Sb$_{2}$Sr$_{2}$Te (1 0 1) (space group I4/mmm, no. 139), slab thickness = 12.5 Å by HISS => ionisation energy 2.89 eV
Ca$_{2}$O$_{6}$PbSn (0 1 0) (space group P2$_{1}$/c, no. 14), slab thickness = 11.6 Å by AM05 => ionisation energy 5.97 eV
Br$_{6}$CsMnSc (11$\bar{2}$0) (space group P312, no. 149), slab thickness = 3.4 Å by HISS => ionisation energy 7.38 eV
GeMg$_{2}$O$_{8}$Si$_{2}$ (0 0 1) (space group C2/m, no. 12), slab thickness = 22.9 Å by HSE06 => ionisation energy 7.77 eV